{"compound": "an isolated pair of neutral Mg and Br atoms", "system": "lowest electronic state found, spin-unrestricted", "method": "scalar-relativistic r2SCAN", "2M_S at R = 1.2 Å": 1, "2M_S at R = 1.3 Å": 1, "2M_S at R = 1.4 Å": 1, "2M_S at R = 1.5 Å": 1, "2M_S at R = 1.6 Å": 1, "2M_S at R = 1.8 Å": 1}
{"compound": "pair of neutral Tc and Hg atoms in vacuum", "system": "spin-polarized (unrestricted), lowest state found", "method": "scalar-relativistic MP2", "remark": "unlike r2SCAN's", "2M_S at R = 1.5 Å": 1, "2M_S at R = 1.6 Å": 1, "2M_S at R = 2 Å": 3}
{"compound": "pair of neutral Sr and Ag atoms in vacuum", "system": "spin-polarized (unrestricted), lowest state found", "method": "scalar-relativistic r2SCAN", "2M_S at R = 2.4 Å": 1, "2M_S at R = 2.6 Å": 1}
{"compound": "pair of neutral S and Rb atoms in vacuum", "system": "spin-polarized (unrestricted), lowest state found", "method": "scalar-relativistic r2SCAN", "2M_S at R = 0.5 Å": 3, "2M_S at R = 0.6 Å": 3, "2M_S at R = 0.7 Å": 3, "2M_S at R = 0.8 Å": 3, "2M_S at R = 0.9 Å": 1, "2M_S at R = 1 Å": 1}
{"compound": "an isolated pair of neutral Ti and Ag atoms", "system": "lowest electronic state found, spin-unrestricted", "method": "scalar-relativistic r2SCAN", "2M_S at R = 2 Å": 3, "2M_S at R = 2.2 Å": 3, "2M_S at R = 2.4 Å": 3}
{"compound": "pair of neutral Ni and Rb atoms in vacuum", "system": "spin-polarized (unrestricted), lowest state found", "method": "scalar-relativistic r2SCAN", "2M_S at R = 2 Å": 1, "2M_S at R = 2.2 Å": 1, "2M_S at R = 2.4 Å": 1}
{"compound": "an isolated pair of neutral Li atoms", "system": "lowest electronic state found, spin-unrestricted", "method": "scalar-relativistic r2SCAN", "2M_S at R = 0.25 Å": 0.00, "2M_S at R = 0.3 Å": 0.00, "2M_S at R = 0.35 Å": 0.00, "2M_S at R = 0.4 Å": 0.00, "2M_S at R = 0.45 Å": 0.00, "2M_S at R = 0.5 Å": 2}
{"compound": "an isolated pair of neutral C and Hf atoms", "system": "lowest electronic state found, spin-unrestricted", "method": "scalar-relativistic r2SCAN", "2M_S at R = 0.9 Å": 2, "2M_S at R = 1 Å": 2, "2M_S at R = 1.1 Å": 2, "2M_S at R = 1.3 Å": 2, "2M_S at R = 1.4 Å": 2, "2M_S at R = 1.5 Å": 2}
{"compound": "an isolated pair of neutral S and Bi atoms", "system": "lowest electronic state found, spin-unrestricted", "method": "scalar-relativistic ωB97M-V", "remark": "unlike r2SCAN's", "2M_S at R = 0.6 Å": 1}
{"compound": "pair of neutral Cr and Se atoms in vacuum", "system": "spin-polarized (unrestricted), lowest state found", "method": "scalar-relativistic r2SCAN", "2M_S at R = 0.25 Å": 2, "2M_S at R = 0.3 Å": 2, "2M_S at R = 0.35 Å": 0.00, "2M_S at R = 0.4 Å": 0.00, "2M_S at R = 0.45 Å": 0.00, "2M_S at R = 0.5 Å": 0.00}
{"compound": "an isolated pair of neutral Ti and La atoms", "system": "lowest electronic state found, spin-unrestricted", "method": "scalar-relativistic Hartree-Fock", "remark": "unlike r2SCAN's", "2M_S at R = 2.2 Å": 7}
{"compound": "pair of neutral Mg and Mn atoms in vacuum", "system": "spin-polarized (unrestricted), lowest state found", "method": "scalar-relativistic Hartree-Fock", "remark": "unlike r2SCAN's", "2M_S at R = 1.3 Å": 5, "2M_S at R = 1.4 Å": 5, "2M_S at R = 1.5 Å": 5, "2M_S at R = 1.6 Å": 5, "2M_S at R = 1.8 Å": 7, "2M_S at R = 2 Å": 7}